compound; system; functional; remark; result
O interstitial defect in the vicinity of the monoclinic HfO2(001)/a-SiO2 interface; 0.3 Å into the monoclinic HfO2 from interface 2, bonded to 2 Si at charge +2, bonded to 2 Si at charge -2; hybrid DFT (HSE06); "one site in one model; the defect moves or rebonds away from this site; its depth differs with its charge; this method missed its lab check"; "effective correlation energy U (charge +1) 0.38 eV; effective correlation energy U (charge 0) 1.32 eV"
amorphous HfO2 (6.7 OH per nm²) after substitution of Cl for OH at 1.7 per nm²; recoil ejection of Hf from the surface, kick along the outward normal to the Hf atom, which has 6 Hf-O and 1 Hf-Cl bonds to the surface and lies 3.57 Å below the highest atom, 1.19 nm² cell at 0 K, one trajectory after a recoil of 12.68 eV, the departing fragment being the kicked atoms with any ligands that hung on them, less any that have broken away; r2SCAN molecular dynamics; "may be off, as the trajectory didn't conserve energy well; a learned potential made the glass"; "rise of the departing fragment (at 293.36 fs) 3.51 Å; rise of the departing fragment (at 351.57 fs) 4.01 Å; rise of the departing fragment (at 439.08 fs) 4.50 Å; rise of the departing fragment (at 550.73 fs) 5.00 Å; rise of the departing fragment (at 613.55 fs) 5.51 Å"
H abstraction from adsorbed Ir(acac)3, giving Ir(CH3C(O)CC(CH3)O)(acac)2* and H*, on iridium(211) bearing an H precoverage of 5.5 nm⁻²; 1.82 nm² cell, acac: acetylacetonate; harmonic transition-state theory on r2SCAN+rVV10//rev-vdW-DF2; "the same calculation in rev-vdW-DF2 missed its lab check on clean surfaces' barriers; any barrier to entering the layer is left out; may be too fast, as any rise to the separated fragments isn't counted"; log10 of the reaction probability per collision from the gas (300 °C, if the layer doesn't block it) 0.0
reaction NiH(tmeda)Cl* + H* → Ni(tmeda)Cl* + H2* on Al-terminated Ni2Al3(10-11); tmeda: tetramethylethylenediamine; RPBE//rev-vdW-DF2; -; activation barrier from the separately adsorbed reactants 1.47 eV
substitutional Os on the Pd site in a freestanding pentagonal PdSe2 monolayer; -; hybrid DFT (HSE06); "a hybrid suits the metal reservoir poorly; a lower bound, as the guest's own compounds aren't counted; not checked against measurements"; "formation energy when neutral (Se-rich, with Os from hcp Os) 1.52 eV; formation energy when neutral (Pd-rich, with Os from hcp Os) 2.82 eV"
cleavage of the Ge–Si bond by aqueous F⁻ in the GeH2(SiH3)-SiH3 cluster model of SiGe; 2 additional explicit water molecules, 1 M etchant, direct pathway without adduct formation; LC-ωPBE-D3(BJ)/SMD//B3LYP-D4; "this method missed its lab check; ωB97M-V's barriers for Ge and SiGe are far above those from measured etch rates"; "Gibbs energy barrier at 25 °C (largest rise from the reactants or any minimum reached first) 172.4 kJ/mol; log10 of the Eyring rate per bond in s⁻¹ (25 °C, 1 mol/L of etchant) -17.4"
bare Mo(110) surface; "band of the C-H stretch of CH3 bonded to Mo and Si (the highest in wavenumber of 3 such; 2 modes per cell) at the reacting site before the step F* + SiMe3* → SiMe3F (earlier: SiMe3F dissociates at its bond to F), slab model with a cell area of 1.1 nm²"; DFT (PBEsol); such values missed their lab check in r2SCAN+rVV10; harmonic wavenumber (intensity-weighted mean) 2966 cm-1
N on Si's site with added H near the interface of nitrided SiO2 on Si(001); 2.6 Å deep in Si, measured from interface 1; hybrid DFT (HSE06); "one site in one model; includes a wider rearrangement of the stack; not checked against measurements"; binding energy (positive if bound) relative to interstitial H 8.6 Å into the Si (Fermi level at the CBM of Si) 2.43 eV
bare Co(0001); "N atom (bonded to 2 C and Si; one of 3 alike) of intact adsorbed SiH(NMe2)3, coverage 1.19 per nm²"; r2SCAN ΔSCF on r2SCAN+rVV10 geometries; "its lab check passed, but had no case like this; at best metastable, as a reacted form is lower; the hole is probably overscreened in this small cell"; core-level N 1s binding energy (from the Fermi level, calibrated to one measured line) 398.90 eV
gaseous Ru(CH3CH(CH3)O)F4; -; ωB97M-V//ωB97X-D3(BJ); -; energy of the doublet relative to the quartet 31.8 kJ/mol
wurtzite aluminium nitride; gold incorporated on the aluminum sublattice (Au_{Al}), charge +1, spin 3/2, about C3v symmetry, nucleus: Al with 4 N at 1.88 to 1.89 Å, 3.14 Å from the atom with the most spin, mean of 3 alike; PBEsol on HSE06 geometries; the isotropic part lacks core polarization; "isotropic ²⁷Al hyperfine coupling a -1.42 MHz; axial ²⁷Al hyperfine coupling b (A∥ = a + 2b) 0.55 MHz"
Al2O3 on the cation-terminated In0.5Ga0.5As(001) surface; "In atom (bonded to 2 O at 2.15 to 2.21 Å and 2 As at 2.58 to 2.61 Å; 3.1 Å from the defect's centre; 0.6 Å into the In0.5Ga0.5As from the interface) at an O vacancy (charge +2; at the interface) in a stack"; hybrid DFT (HSE06); "one small model of the interface; the alloy is an ordered stand-in"; intrinsic-atomic-orbital (IAO) charge of In (ground state) 0.76 e